Computed values

| formula | symmetry | case | functional | remark | result | measured |
|---|---|---|---|---|---|---|
| NbPt | - | (100) film, about 9 Å thick | PBEsol+SOC | - | density of states within about 0.2 eV of the Fermi level 1.014 states/eV per atom | - |
| Ni8P (101) surface | I4/mmm | 9.4 Å thick film | HSE | doubtful: it includes the strain energy of another functional's geometry | surface energy 1.49 J/m2 | - |
| Mg2LaZn3 | P6/mmm | Cu at the Mg position, on 1 of 12 sublattice sites | optB88-vdW | doubtful: it includes the strain energy of another functional's geometry | substitution energy -0.12 eV | - |
| nickel aluminate spinel | - | - | GGA-PBEsol | - | lattice constant a 8.069 Å | a = 8.061 Å (H1_1 (spinel type), diffraction) |
| Zn2SnGeP4 | I-4 | - | GGA-PBEsol | - | elastic constant C44 58.68 GPa; Poisson's ratio (Hill average) 0.258; longitudinal speed of sound in a polycrystal 5.605 km/s; transverse speed of sound in a polycrystal 3.199 km/s; elastic Debye temperature 383.6 K | - |
| Zr2SbP | P63/mmc | (11-20) surface, 9.5 Å film | GGA-PBEsol | - | work function 4.02 eV | - |
| ZrFeCo4 | F-43m | Al at the Fe position, on 1 of 4 sublattice sites | HSE | - | density of states within about 0.4 eV of the Fermi level 0.402 states/eV per atom; spin polarisation near the Fermi level -22.78 %; net spin moment of the cell 33.32 μB; largest spin moment on one atom 3.366 μB | - |
| Ag5Se | P-62m | - | PET-OMat-S (machine-learned potential) | - | volume 18.5 Å³/atom | - |
| NbWS3Se | P3m1 | - | GFN1-xTB (tight binding) | doubtful: it relaxed to a cell whose proportions differ from the given one's by over 8% | density of states within about 0.4 eV of the Fermi level 0.530 states/eV per atom | - |
| V2CS | R-3m | P substituting for S, 1 in 7 | r²SCAN+SOC | - | substitution energy 0.80 eV | - |
| Sc2FeC2 (010) surface | C2/m | 9.2 Å thick film | r²SCAN | - | surface energy 1.42 J/m2 | - |
| GeGaSbSe | P3m1 | - | rVV10 | doubtful: it relaxed to a cell whose proportions differ from the given one's by over 8% | formation energy -0.22 eV/atom | - |
| Nb2MoAlC2 | P3m1 | neutral vacant Nb site (site 4 of 4), relative to the pure elements, supercell of 48 atoms | BEEF-vdW | doubtful: it includes the strain energy of another functional's geometry | formation energy 5.04 eV | - |
| Mn7Fe9 | Pm-3m | - | GGA-PBEsol | - | lattice constant a 5.549 Å | - |
| HgGa2Se2 (010) surface | C2/m | 9.3 Å thick film | TM | doubtful: it includes the strain energy of another functional's geometry | surface energy 0.55 J/m2 | - |
| ZrPdNiSn | F-43m | - | r²SCAN | - | density of states within about 0.2 eV of the Fermi level 0.481 states/eV per atom; mean Fermi velocity 4.365 10⁵ m/s | - |